Calculated properties

[PBEsol+D3] KBa₂TlI₆ (No. 146): direction-averaged hole mass m_h (harmonic mean) = 4.393 m_e
[vdW-DF-cx] AgAu₂TlTiS₄ (No. 111): direction-averaged hole mass m_h (harmonic mean) = 0.480 m_e